Calculated properties

crystal; symmetry; system; experiment; method; remark; result
orthorhombic GaRu3NbTi; Amm2; ε_[001] = -1.5%, uniaxial; -; HSE06; -; volume 14.3 Å³/atom
CrWCu8; P2/m; -; -; r²SCAN+rVV10; -; formation energy 0.21 eV/atom
cubic Ni7Ir; Fm-3m; -; -; HSE06; -; calculated band gap 0.00 eV
Ga4GeO4; I-4; -; -; DD-PBE0+SOC; -; calculated band gap 1.87 eV
tetragonal AlGa2BN4; P-42m; applied [100]–[001] shear of +0.75%; -; HSE06; -; calculated smallest direct gap 4.277 eV
cubic CuTi3; Pm-3n; -; -; LDA; -; lowest optical phonon at the zone centre (negative if imaginary) 136.9 cm⁻¹
tetragonal Pd2YGe2; I4/mmm; ε_[100] = +1%, uniaxial; -; PBEsol; -; volume 17.9 Å³/atom
tetragonal GaB2N2P; I-4m2; (001) biaxial strain, ε = +1.2%; -; PET-OMat-S (machine-learned potential); -; "energy relative to the unstrained cell 3.222 meV/atom; mean in-plane stress, positive in tension 4.366 GPa"
hexagonal GaScCa; P6_3/mmc; -; -; r2SCAN; -; density of states within about 0.2 eV of the Fermi level 0.154 states/eV per atom
hexagonal Al2Y; P6/mmm; -; Al2Y (Fd-3m): formation enthalpy = -151 kJ/mol (298 K); r²SCAN-L; -; formation energy -0.55 eV/atom
rhombohedral CrY2N; R-3m; -; -; PBEsol; -; bulk modulus 56 GPa
rhombohedral Sc2S3; R-3c; (11-20) biaxial strain, ε = +0.8%; -; r2SCAN; -; "energy relative to the unstrained cell 1.152 meV/atom; mean in-plane stress, positive in tension 1.078 GPa"
orthorhombic Ta2CdO6; Imm2; fixed ZnTa2O6 cell; -; r²SCAN+D3(BJ); -; calculated smallest direct gap 3.537 eV
tetragonal ZnCs2Cl4; I4/mmm; -; -; PBEsol+D3; doubtful; hole mass (harmonic mean over directions) 1.524 m_e
cubic ordered Ba0.75Ca0.25; Pm-3m; -; -; BEEF-vdW; -; volume 58.5 Å³/atom
monoclinic As4S5; P2_1; -; -; rVV10; -; calculated smallest direct gap 1.559 eV
hexagonal MoW4NbC6; P-6m2; -; -; PET-OMat-S (machine-learned potential); without LO-TO splitting; highest zone-center phonon frequency 741 cm-1
tetragonal Rb2AsOF5; I4mm; (110) biaxial strain, ε = -1%; -; PBEsol; without LO-TO splitting; highest zone-center phonon frequency 848 cm-1
tetragonal WHfO4; I4_1md; -; -; PBEsol; without LO-TO splitting; highest zone-center phonon frequency 725 cm-1
tetragonal Cu2V3; I4/mmm; external pressure of 3 GPa; -; r2SCAN; -; density of states within about 0.2 eV of the Fermi level 0.690 states/eV per atom
zinc-blende ZnSe; F-43m; -3% uniaxial strain along [111]; unstrained ZnSe (zincblende, F-43m): band gap = 2.7 eV (298 K); HSE06; -; calculated smallest direct gap 2.337 eV
ScIn4N5; I-4m2; -; -; r2SCAN; -; "density 6.183 g/cm³; mean distance to the nearest neighbour 2.148 Å; lattice constant a 3.531 Å; lattice constant c 24.74 Å; mean distance from the In site to its 4 nearest neighbours 2.168 Å"
tetragonal Ca6LaSr3Ba2; I4mm; -; -; PET-OMat-S (machine-learned potential); -; "shear modulus (Hill average) 7.69 GPa; Young's modulus (Hill average) 19.42 GPa; highest zone-centre vibration of the computed cell 137.8 cm⁻¹; Poisson's ratio (Hill average) 0.263; longitudinal speed of sound in a polycrystal 3.001 km/s; transverse speed of sound in a polycrystal 1.703 km/s"
wurtzite-stannite Cu2MgSiSe4; -; -; -; PBEsol; doubtful; "mean electronic relative permittivity 8.397; long-wavelength refractive index (mean over directions) 2.898"
Ti2Si2TeSe; P4mm; -; -; r2SCAN; doubtful: it relaxed to a cell whose proportions differ from the given one's by over 8%; lowest optical phonon at the zone centre (negative if imaginary) 84.83 cm⁻¹
orthorhombic Sc4AsSe3; Cmmm; (001) biaxial strain, ε = +1%; -; PBEsol; without LO-TO splitting; highest zone-center phonon frequency 264 cm-1
rhombohedral AlCdSbS; R3m; -; -; PBEsol; doubtful; "mean lattice thermal conductivity at 300 K 8.889 W/(m K); lattice thermal conductivity across the c axis at 300 K 9.535 W/(m K); lattice thermal conductivity along the c axis at 300 K 7.598 W/(m K); mean lattice thermal conductivity at 300 K with a single isotope of each element 9.072 W/(m K)"
Nb3Mo3SnGe; R3; -; -; PET-MAD-S 1.6 (machine-learned potential); -; formation energy -0.20 eV/atom
tetragonal CuAg2SbS4; I-4; -; -; HSE06; -; "calculated smallest direct gap 1.104 eV; hole mass (harmonic mean over directions) 0.394 m_e"
rhombohedral BeCd3S3Te; R3m; -; -; PET-OMAD-S (machine-learned potential); -; lowest optical phonon at the zone centre (negative if imaginary) 49.68 cm⁻¹
D019 Co3W; -; ε_[0001] = -3%, uniaxial; -; r2SCAN; -; lowest optical phonon at the zone centre (negative if imaginary) 103.2 cm⁻¹
AuCd-type PtMo; -; applied [010]–[001] shear of +3.6%; -; HSE06; -; calculated band gap 0.00 eV